r²SCAN with HSE06 band edges run on monoclinic CuBSeS [No. 9], Mn(Cu) defect finished: unpaired electrons (charge +1) = 5, unpaired electrons (charge 0) = 4, unpaired electrons (charge -2) = 0.00, unpaired electrons (charge -3) = 1